RPBE run on Ca2Ga2O5 (Ima2), (010) surface (remark: on (010), N next to Ga, H to O) finished: barrier to splitting adsorbed NH3 in RPBE = 0.30 eV, transition-state energy for splitting NH3 in RPBE = -0.608 eV, energy of NH3's fragments side by side in RPBE = -0.84 eV